Relaxed structures from a DFT study of these cases:
- solid Hf(C7H14NO)4 (C7H14NO has SMILES CC(C)N=C([O-])C(C)C); molecular crystal, hypothetical packing copied from the Zr analogue
- gaseous Hf(C7H14NO)4 (C7H14NO has SMILES CC(C)N=C([O-])C(C)C); hypothetical packing copied from the Zr analogue

They can include metastable forms, forms that only their symmetry keeps from distorting, and reference structures, such as a clean host or a free molecule. Many lattices were held, and may come from another functional.

The crystal (Hf(C7H14NO)4), relaxed in rev-vdW-DF2 with the lattice free:
{"group": "P-1", "cell": {"a": 11.584, "b": 16.086, "c": 19.011, "alpha": 68.02, "beta": 79.47, "gamma": 81.45}, "sites": [["C", "2i", 0.0005, 0.3107, 0.5696], ["C", "2i", 0.0081, 0.7488, 0.7963], ["C", "2i", 0.0111, 0.1472, 0.8465], ["C", "2i", 0.0261, 0.5034, 0.6508], ["C", "2i", 0.0375, 0.7562, 0.1628], ["C", "2i", 0.0474, 0.8868, 0.2026], ["C", "2i", 0.0475, 0.8672, 0.8399], ["C", "2i", 0.0743, 0.7748, 0.5918], ["C", "2i", 0.0843, 0.5148, 0.2892], ["C", "2i", 0.1016, 0.7832, 0.8219], ["C", "2i", 0.1045, 0.9808, 0.3873], ["C", "2i", 0.1068, 0.2417, 0.5704], ["C", "2i", 0.1102, 0.7641, 0.6683], ["C", "2i", 0.1114, 0.4829, 0.0627], ["C", "2i", 0.1254, 0.4338, 0.2662], ["C", "2i", 0.1262, 0.5116, 0.1282], ["C", "2i", 0.1467, 0.7104, 0.8927], ["C", "2i", 0.1654, 0.3093, 0.9607], ["C", "2i", 0.1765, 0.2277, 0.6346], ["C", "2i", 0.183, 0.0338, 0.9977], ["C", "2i", 0.1836, 0.5398, 0.3194], ["C", "2i", 0.1837, 0.9971, 0.9334], ["C", "2i", 0.1877, 0.2713, 0.4932], ["C", "2i", 0.2118, 0.0734, 0.8579], ["C", "2i", 0.2121, 0.6902, 0.6877], ["C", "2i", 0.2203, 0.4572, 0.8557], ["C", "2i", 0.2244, 0.0136, 0.3846], ["C", "2i", 0.2262, 0.1098, 0.3284], ["C", "2i", 0.2296, 0.5699, 0.1054], ["C", "2i", 0.2449, 0.0057, 0.4642], ["C", "2i", 0.2592, 0.3574, 0.8948], ["C", "2i", 0.2693, 0.9991, 0.693], ["C", "2i", 0.2733, 0.9149, 0.9416], ["C", "2i", 0.2838, 0.3085, 0.8386], ["C", "2i", 0.2849, 0.7933, 0.334], ["C", "2i", 0.2894, 0.1113, 0.1305], ["C", "2i", 0.2927, 0.0894, 0.6286], ["C", "2i", 0.311, 0.0749, 0.214], ["C", "2i", 0.3331, 0.4386, 0.5433], ["C", "2i", 0.3663, 0.7201, 0.4603], ["C", "2i", 0.3723, 0.4737, 0.6553], ["C", "2i", 0.3749, 0.7222, 0.3778], ["C", "2i", 0.4043, 0.3115, 0.1676], ["C", "2i", 0.4112, 0.4151, 0.6063], ["C", "2i", 0.4217, 0.0913, 0.5913], ["C", "2i", 0.4323, 0.3653, 0.3253], ["C", "2i", 0.4419, 0.7086, 0.154], ["C", "2i", 0.4434, 0.062, 0.2189], ["C", "2i", 0.4468, 0.5769, 0.8998], ["C", "2i", 0.4653, 0.2918, 0.2904], ["C", "2i", 0.4663, 0.2221, 0.8823], ["C", "2i", 0.4705, 0.695, 0.9533], ["C", "2i", 0.4727, 0.1982, 0.3531], ["C", "2i", 0.4753, 0.6741, 0.8805], ["C", "2i", 0.4763, 0.8726, 0.1094], ["C", "2i", 0.4995, 0.7393, 0.3369], ["H", "2i", 0.0001, 0.2687, 0.8739], ["H", "2i", 0.001, 0.8271, 0.5767], ["H", "2i", 0.0025, 0.9154, 0.7925], ["H", "2i", 0.0049, 0.5555, 0.5964], ["H", "2i", 0.0104, 0.8959, 0.0926], ["H", "2i", 0.0142, 0.7119, 0.2226], ["H", "2i", 0.0146, 0.9566, 0.196], ["H", "2i", 0.0177, 0.1516, 0.108], ["H", "2i", 0.0278, 0.8444, 0.2635], ["H", "2i", 0.0292, 0.3784, 0.5538], ["H", "2i", 0.0319, 0.0235, 0.4066], ["H", "2i", 0.0374, 0.4409, 0.0789], ["H", "2i", 0.0445, 0.7113, 0.5953], ["H", "2i", 0.0447, 0.5524, 0.1406], ["H", "2i", 0.0537, 0.7054, 0.3739], ["H", "2i", 0.0546, 0.6869, 0.4727], ["H", "2i", 0.061, 0.5717, 0.2381], ["H", "2i", 0.0626, 0.4408, 0.641], ["H", "2i", 0.0727, 0.6905, 0.9392], ["H", "2i", 0.0752, 0.1761, 0.5798], ["H", "2i", 0.0799, 0.3192, 0.9397], ["H", "2i", 0.0915, 0.9831, 0.3305], ["H", "2i", 0.0947, 0.9777, 0.9366], ["H", "2i", 0.0949, 0.5424, 0.0118], ["H", "2i", 0.0949, 0.5263, 0.6705], ["H", "2i", 0.0987, 0.911, 0.4277], ["H", "2i", 0.1131, 0.0888, 0.9959], ["H", "2i", 0.1165, 0.9006, 0.849], ["H", "2i", 0.1343, 0.7525, 0.148], ["H", "2i", 0.1408, 0.2781, 0.446], ["H", "2i", 0.1409, 0.8289, 0.6626], ["H", "2i", 0.1439, 0.465, 0.826], ["H", "2i", 0.144, 0.8837, 0.1866], ["H", "2i", 0.1503, 0.7923, 0.5464], ["H", "2i", 0.1542, 0.6011, 0.3329], ["H", "2i", 0.1545, 0.3354, 0.0075], ["H", "2i", 0.1698, 0.98, 0.0543], ["H", "2i", 0.175, 0.9986, 0.7164], ["H", "2i", 0.1751, 0.0462, 0.4881], ["H", "2i", 0.1755, 0.802, 0.775], ["H", "2i", 0.1833, 0.6253, 0.6937], ["H", "2i", 0.1881, 0.65, 0.8807], ["H", "2i", 0.1905, 0.2364, 0.9848], ["H", "2i", 0.1918, 0.4428, 0.0486], ["H", "2i", 0.195, 0.4897, 0.8986], ["H", "2i", 0.1957, 0.114, 0.1259], ["H", "2i", 0.1966, 0.7856, 0.3675], ["H", "2i", 0.2063, 0.4851, 0.3722], ["H", "2i", 0.2122, 0.7365, 0.9127], ["H", "2i", 0.2142, 0.6309, 0.0552], ["H", "2i", 0.218, 0.3374, 0.4822], ["H", "2i", 0.2374, 0.098, 0.5844], ["H", "2i", 0.2421, 0.5911, 0.152], ["H", "2i", 0.2422, 0.4229, 0.5691], ["H", "2i", 0.2424, 0.6819, 0.7418], ["H", "2i", 0.2445, 0.935, 0.5034], ["H", "2i", 0.2466, 0.859, 0.995], ["H", "2i", 0.2642, 0.5523, 0.2773], ["H", "2i", 0.266, 0.2238, 0.492], ["H", "2i", 0.2681, 0.0603, 0.9917], ["H", "2i", 0.275, 0.0083, 0.2423], ["H", "2i", 0.2795, 0.6998, 0.4925], ["H", "2i", 0.2808, 0.788, 0.2784], ["H", "2i", 0.2811, 0.8916, 0.8932], ["H", "2i", 0.2828, 0.4602, 0.6858], ["H", "2i", 0.2878, 0.706, 0.6418], ["H", "2i", 0.2913, 0.4929, 0.8129], ["H", "2i", 0.2936, 0.9435, 0.6709], ["H", "2i", 0.2949, 0.9716, 0.3626], ["H", "2i", 0.3092, 0.8612, 0.3224], ["H", "2i", 0.3117, 0.5318, 0.0906], ["H", "2i", 0.3168, 0.1801, 0.1015], ["H", "2i", 0.3204, 0.9876, 0.7397], ["H", "2i", 0.3302, 0.0296, 0.4623], ["H", "2i", 0.3323, 0.5109, 0.5081], ["H", "2i", 0.3403, 0.0672, 0.101], ["H", "2i", 0.3406, 0.3518, 0.9193], ["H", "2i", 0.3431, 0.358, 0.3577], ["H", "2i", 0.3568, 0.6552, 0.3808], ["H", "2i", 0.3602, 0.5647, 0.9355], ["H", "2i", 0.3615, 0.931, 0.9435], ["H", "2i", 0.3655, 0.3998, 0.5055], ["H", "2i", 0.3684, 0.7263, 0.1199], ["H", "2i", 0.3727, 0.5456, 0.6192], ["H", "2i", 0.3764, 0.7875, 0.4598], ["H", "2i", 0.3819, 0.6867, 0.9866], ["H", "2i", 0.3865, 0.1854, 0.3891], ["H", "2i", 0.4027, 0.8889, 0.0757], ["H", "2i", 0.4058, 0.7067, 0.2124], ["H", "2i", 0.4093, 0.7206, 0.8458], ["H", "2i", 0.4307, 0.2224, 0.9404], ["H", "2i", 0.4321, 0.4591, 0.6983], ["H", "2i", 0.4326, 0.4327, 0.2802], ["H", "2i", 0.4349, 0.6727, 0.4911], ["H", "2i", 0.4352, 0.1548, 0.5424], ["H", "2i", 0.4429, 0.8767, 0.1662], ["H", "2i", 0.4456, 0.562, 0.8479], ["H", "2i", 0.4466, 0.6976, 0.7442], ["H", "2i", 0.4477, 0.035, 0.5703], ["H", "2i", 0.4597, 0.0376, 0.2789], ["H", "2i", 0.4599, 0.0766, 0.9194], ["H", "2i", 0.4609, 0.8066, 0.6104], ["H", "2i", 0.4655, 0.351, 0.0105], ["H", "2i", 0.4792, 0.0864, 0.6331], ["H", "2i", 0.4807, 0.6403, 0.1581], ["H", "2i", 0.4824, 0.1269, 0.1889], ["H", "2i", 0.4865, 0.471, 0.0677], ["H", "2i", 0.4896, 0.013, 0.1933], ["H", "2i", 0.4916, 0.7642, 0.9399], ["H", "2i", 0.4951, 0.3607, 0.3639], ["H", "2i", 0.4975, 0.1455, 0.3278], ["H", "2i", 0.4975, 0.5716, 0.4216], ["Hf", "2i", 0.1874, 0.281, 0.2406], ["Hf", "2i", 0.2927, 0.2175, 0.746], ["N", "2i", 0.0092, 0.7426, 0.7292], ["N", "2i", 0.1387, 0.1416, 0.824], ["N", "2i", 0.1428, 0.4317, 0.1964], ["N", "2i", 0.2527, 0.136, 0.2534], ["N", "2i", 0.2598, 0.1626, 0.6585], ["N", "2i", 0.3701, 0.2461, 0.8358], ["N", "2i", 0.3787, 0.2977, 0.2413], ["N", "2i", 0.4078, 0.3201, 0.655], ["O", "2i", 0.0882, 0.2738, 0.1558], ["O", "2i", 0.1455, 0.3557, 0.3194], ["O", "2i", 0.1575, 0.2851, 0.6702], ["O", "2i", 0.1908, 0.1751, 0.3546], ["O", "2i", 0.21, 0.3245, 0.7895], ["O", "2i", 0.3146, 0.3133, 0.1343], ["O", "2i", 0.3211, 0.0781, 0.8248], ["O", "2i", 0.4793, 0.18, 0.7107]]}

A free molecule (28 C, 56 H, 1 Hf, 4 N and 4 O atoms), relaxed in rev-vdW-DF2:
93
pbc="F F F"
H -1.88 -4.713 0.861
H -0.605 -3.865 1.782
H -0.666 -3.706 0.006
H -2.568 -2.369 -1.088
H -3.802 -1.592 -0.061
H -3.772 -3.372 -0.219
H 2.926 -0.551 4.197
H 1.71 -1.695 3.561
H 1.391 0.059 3.499
H 2.732 1.54 1.884
H 3.96 0.799 0.822
H 4.261 0.915 2.58
H 3.563 -0.673 -1.917
H 4.117 1.019 -1.891
H 4.141 0.097 -3.421
H 1.977 -0.483 -4.588
H 1.316 -1.264 -3.112
H 0.402 0.026 -3.907
H -3.656 1.142 1.465
H -4.526 1.037 -0.085
H -4.66 2.513 0.913
H -2.692 4.083 1.129
H -1.152 3.744 0.284
H -1.613 2.757 1.678
H -1.313 0.987 4.515
H -2.886 0.43 5.156
H -2.807 1.359 3.635
H -1.364 -2.753 3.822
H -2.064 -1.968 5.262
H -0.472 -1.453 4.65
H 2.611 -3.518 2.204
H 3.404 -4.771 1.214
H 1.652 -4.485 1.056
H 1.939 -4.136 -1.489
H 3.686 -4.455 -1.287
H 3.126 -2.965 -2.092
H 1.855 4.379 0.61
H 3.119 5.091 -0.436
H 3.438 3.585 0.466
H 0.738 3.586 -2.956
H 0.245 4.406 -1.451
H 1.554 5.092 -2.45
H -2.548 -0.89 -3.962
H -4.109 -0.109 -4.352
H -3.935 -1.085 -2.869
H -2.01 2.812 -3.193
H -2.999 2.18 -4.538
H -1.41 1.454 -4.18
H -2.802 -2.68 1.956
H 3.612 -1.398 1.963
H 2.191 1.668 -3.362
H -3.095 2.879 -1.008
H -3.165 -1.095 3.206
H 3.883 -2.519 0.267
H 2.987 3.101 -1.951
H -3.875 1.364 -2.34
O -0.609 0.501 2.049
O 0.882 -1.874 -0.73
O 0.863 2.017 0.301
O -1.178 -0.431 -1.825
N -1.387 -1.35 1.139
N 1.827 -0.86 0.985
N 1.422 0.936 -1.539
N -1.853 1.236 -0.548
C -1.281 -3.79 0.915
C -3.143 -2.47 -0.156
C 2.175 -0.708 3.408
C 3.487 0.743 1.816
C 3.578 0.267 -2.489
C 1.417 -0.313 -3.655
C -3.973 1.718 0.582
C -2.008 3.286 0.798
C -2.301 0.591 4.237
C -1.474 -1.794 4.349
C 2.625 -3.993 1.213
C 2.913 -3.671 -1.277
C 2.671 4.147 -0.089
C 1.108 4.153 -2.087
C -3.421 -0.376 -3.535
C -2.311 1.897 -3.727
C -2.192 -2.565 1.04
C 2.825 -0.623 2.024
C 2.143 0.719 -2.793
C -2.746 2.314 -0.121
C -2.158 -0.727 3.474
C 2.894 -2.978 0.086
C 2.145 3.346 -1.282
C -2.986 0.884 -2.783
C -1.38 -0.542 2.181
C 1.858 -1.866 0.133
C 1.492 2.05 -0.842
C -2.011 0.56 -1.667
Hf -0.004 0.022 -0.021
